Calculated properties

HfO2(-111) (monoclinic, fluorinated, F coverage 18.3 nm⁻²), S atom (in F3S, which has no bond to the surface; bonded to 3 F) of reacted SF4 (split into F3S (with no bond to the surface) and F (on Hf)), 0.76 nm⁻² coverage by r²SCAN+rVV10 (remark: the surface is metastable, as it has a lower form; other products may be lower) => S-F bond length (min) 1.53 Å, longest S-F bond distance 1.55 Å, perpendicular height above the outermost heavy atom of the adsorbate-free substrate 1.2 Å